crystal & case & method & remark & mean Z* of Ta [e] & mean Z* of Hf [e] & mean Z* of O [e] & mean Z* of N [e] \\
\hline
Ta,N-codoped t-HfO$_{2}$ (P42/nmc) with 6.25% Ta on the cation sublattice and 3.12% N on the anion sublattice & stress-free, one quasi-random Hf30Ta2O62N2 cell & r²SCAN+rVV10 & the tetragonal cell is distorted, and is tetragonal only on average & 5.96 & 5.23 & -2.62 & -3.14 \\